DFT results

zb-GaN:Er with Er on 25% of cation sites (fully relaxed, single Ga$_{36}$Er$_{12}$N$_{48}$ SQS) was studied in HSE06 on r2SCAN+rVV10 geometries (remark: this method missed its lab check; 4f levels left out), where its theoretical E$_g$ (counting any defect levels) equals 3.04 eV.